HISS run on H_i point defect near the interface of a-HfO2 on a-SiO2, host a-SiO2, depth from interface 1: 0.8 Å, bonded neighbors: 1 O at q = +1, 1 Hf at q = -1 (remark: one site in one model; a metastable level in HSE06; the H stays a proton, with its electrons on the stack's own atoms; not converged with the cell's size; the same calculation in HSE06 missed its lab check) finished: trap energy E_T − E_V for the +1/0 transition, with respect to the a-HfO2 valence band = 5.63 eV
HSE06 run on oxygen vacancy near the a-HfO2/a-Al2O3 interface, a-HfO2 side, 3.0 Å from interface 2, site with 2 Hf nearest neighbors (remark: one site in one model; a lower structure may be missing; this method missed its lab check) finished: trap energy E_T − E_V for the +2/+1 transition, with respect to the a-HfO2 valence band = 3.83 eV, energy from the +2/+1 transition level up to the amorphous HfO2 CBM = 1.73 eV, trap energy E_T − E_V for the +2/+1 transition, with respect to the a-Al2O3 valence band = 3.57 eV, energy from the +2/+1 transition level up to the amorphous Al2O3 CBM = 1.87 eV